Simulation summary

Crystal; Space group; System; experimental value; Method; Remark; Result
Cu2CdSiSe4; I-4, No. 82; +0.5% axial strain in the [001] direction; -; DFT (PBEsol); -; "hole mass (harmonic mean over directions) 0.158 m_e; energy relative to the unstrained cell 0.066 meV/atom; uniaxial stress, positive in tension 0.213 GPa"
Sn3GeO8; C2/m, No. 12; -; -; LDA (VWN); -; hole mass (harmonic mean over directions) 1.443 m_e
InAl2Sb3; P3m1, No. 156; -; -; PBE+D3; -; hole mass (harmonic mean over directions) 0.113 m_e
tin tetrafluoride; I4/mmm, No. 139; +0.8% isotropic strain within the (001) plane; -; r²SCAN+D3(BJ); -; "hole mass (harmonic mean over directions) 3.151 m_e; energy relative to the unstrained cell 1.033 meV/atom; mean in-plane stress, positive in tension 2.459 GPa"
Ba2TiSnO6; P4/mmm, No. 123; -1.6% isotropic strain within the (100) plane; -; DFT (PBEsol); doubtful; hole mass (harmonic mean over directions) 1.061 m_e
Sb2STe2; -; freestanding sheet, -1.2% in-plane biaxial strain; -; DFT (PBE); -; "hole mass (harmonic mean over directions) 1.013 m_e; energy relative to the unstrained cell 1.315 meV/atom; mean in-plane stress, positive in tension -0.550 N/m"
Cd3Br4Cl2; P-1, No. 2; -; -; rev-vdW-DF2; doubtful; hole mass (harmonic mean over directions) 1.173 m_e
W3MoTe8; P-6m2, No. 187; uniaxial ε_[11-20] = +2.4%, ε⊥ = 0; -; rev-vdW-DF2; -; "hole mass (harmonic mean over directions) 1.305 m_e; energy relative to the unstrained cell 5.479 meV/atom; uniaxial stress, positive in tension 2.847 GPa"
cinnabar mercuric telluride; -; -; HgTe (F-43m): hole mass = 0.5 m_e; DFT (PBE); -; hole mass (harmonic mean over directions) 0.634 m_e
Pb2TiSnO6; Pmm2, No. 25; -; -; revPBE; -; hole mass (harmonic mean over directions) 0.625 m_e
TaVO5; P2_1/m, No. 11; +3.6% equibiaxial strain in (001), other strain components zero; -; PBE+D3(BJ); doubtful; hole mass (harmonic mean over directions) 2.243 m_e
AgLi3H8N4; I-4, No. 82; -3% isotropic strain within the (001) plane; -; revPBE; doubtful; hole mass (harmonic mean over directions) 2.564 m_e